First-principles data

HSE06 on r2SCAN+rVV10 geometries predicts that polar orthorhombic (Pca21) HfO2 with Sc on 3.12% of the cation sites and F on 1.56% of the anion sites (zero stress, single Hf31ScO63F SQS, lowest-energy unconstrained switching path found, 32 f.u. reversed) (remark: not checked against measurements) has an energy barrier to polarisation reversal, ΔE_b of 68.8 meV per formula unit.

HSE06 gives the point defect Ir_Hf in monoclinic HfO2 [No. 14] (M_tot = 1 μ_B at q = -2, M_tot = 0 μ_B at q = -3) (remark: one charge is never the lowest (negative U); such energies were too low in their lab check) a vertical luminescence energy for conduction-band electron capture, initial defect charge -2 of 0.59 eV and a vertical defect-to-conduction-band transition energy, initial charge -3 of 2.53 eV.

r2SCAN+rVV10 gives one Ta atom on free-standing monolayer 1H-MoS2 with two neighbouring empty S columns (at the transition state for passing through) a distance from the sheet's mid-plane of 1.02 Å, a Q_B(Ta) of 1.24 e, a Hirshfeld-partitioned spin magnetization on Ta of 0.04 μ_B, a total spin moment of the cell of 1 μ_B, a shortest Ta–S interatomic distance of 2.46 Å and a shortest Ta–Mo interatomic distance of 2.47 Å.

PBE0-D3(BJ)//ωB97X-D3(BJ) gives the gas-phase dissociation ZnCl(OEt) → Zn(OEt) + Cl (remark: not checked against measurements) a D_0 of 4.42 eV.

r2SCAN+rVV10//rev-vdW-DF2 gives an adlayer of CuCp on Cu(111) (1.41 nm² cell) (remark: not checked against measurements) a mean formation energy per adsorbate at 0.7 per nm², against Cu(s), CH4(g) and H2(g) of 6.39 eV, a mean formation energy per adsorbate at 1.4 per nm², against Cu(s), CH4(g) and H2(g) of 6.27 eV, a mean formation energy per adsorbate at 2.1 per nm², against Cu(s), CH4(g) and H2(g) of 6.23 eV, a mean formation energy per adsorbate at 2.8 per nm², against Cu(s), CH4(g) and H2(g) of 6.26 eV, a mean formation energy per adsorbate at 3.5 per nm², against Cu(s), CH4(g) and H2(g) of 6.40 eV and a mean formation energy per adsorbate at 5.0 per nm², against Cu(s), CH4(g) and H2(g) of 6.64 eV.

PBE0-D3(BJ)/SMD//B3LYP-D4 predicts that H2O2-induced Ge–Ge bond oxidation in a Ge(OH)3-GeH3 cluster modeling elemental Ge under aqueous conditions (1 M etchant, 3 extra explicit solvent waters, competing path to the lowest found, oxidation in multiple steps) (remark: this method missed its lab check; ωB97M-V's barriers for Ge and SiGe are far above those from measured etch rates) has a maximum Gibbs energy rise from the reactants or any minimum to a later transition state at 25 °C of 123.9 kJ mol⁻¹.

r2SCAN+rVV10//rev-vdW-DF2 gives AlH(CH3)2* dissociation to AlH(CH3)* and CH3* on Al–Ni-terminated NiAl(110) with an adlayer of 12.8 Al atoms nm⁻² (supercell area of 0.94 nm²) (remark: this method puts whole depositions too far uphill; an adsorbed state may be short-lived; the surface itself rearranges) a Δ_rE for separately adsorbed species of 0.00 eV.

optB88-vdW on rev-vdW-DF2 geometries gives an ordered monolayer of the alkyne C10H18 (R-C≡CH → RCC* + ½ H2, R = octyl) on uncoated TiN(100) substrate (remark: this kind of calculation missed its lab check) a grafting density σ with minimum energy per molecule (σ = 3.2, 3.74 or 4.48) of 4.48 molecules/nm².

HSE06+rVV10 on r2SCAN+rVV10 geometries gives one Sn atom on free-standing monolayer 1H-MoS2 with a 21.8° tilt boundary of pentagons and heptagons, with S-S bonds (remark: the same calculation in r2SCAN+rVV10 missed its lab check) an E_sheet + E_free atom − E_sheet+atom at the most stable site of 2.82 eV and an energy of the most strongly bound site measured from the adatom state on the pristine sheet of -1.66 eV.

harmonic transition-state theory on RPBE//rev-vdW-DF2 predicts that TaF2_ad + H_ad → TaF_ad + HF_ad on TaN(10-11) (ε phase, N-terminated) (remark: freeing the products takes more than this barrier; only an estimate, as no saddle converged; a reactant or product has no intact minimum) has a log10 k_fwd (s⁻¹ per site, unit coverages) at 200 °C of -13.7, a log10 k_fwd (s⁻¹ per site, unit coverages) at 300 °C of -8.8 and a log10 k_fwd (s⁻¹ per site, unit coverages) at 400 °C of -5.4.

scalar-relativistic r2SCAN predicts that a two-atom system of uncharged Cl and Tl in free space (lowest electronic state identified) has an E_HOMO at R = 0.3 Å of -4.06 eV, an E_HOMO at R = 0.35 Å of -2.30 eV, an E_HOMO at R = 0.4 Å of -3.30 eV, an E_HOMO at R = 0.45 Å of -3.06 eV, an E_HOMO at R = 0.5 Å of -2.38 eV and an E_HOMO at R = 0.6 Å of -2.71 eV.

r2SCAN predicts that Y/Ta co-substituted Pca2₁ Hf0.5Zr0.5O2 (Y on 3.12% of cation sites, Ta on 3.12% of cation sites) (zero stress, single Hf15Zr15YTaO64 SQS, lowest-energy unconstrained switching path found, 32 f.u. reversed) (remark: not checked against measurements) has an energy barrier to polarisation reversal, ΔE_b of 52.1 meV per formula unit.